Computed values

DD-r2SCAN run on IGZO (space group P2/m), O(i), cation-ordered cell, minimum-energy defect configuration for every charge state (remark: not checked against measurements) finished: transition level above valence band (+1/0) = 1.24 eV, pressure coefficient of the transition level's height above the valence band (+1/0) = -21 meV/GPa, pressure coefficient of the transition level's depth below the conduction band (+1/0) = 44 meV/GPa